hexagonal GaAlNp (P6/mmm) (P6/mmm ordered phase, 40% dissimilar pairs) was studied in PET-OMat-S (machine-learned potential), where its energy relative to the P6/mmm order with 20% unlike pairs equals -4.564 meV/atom.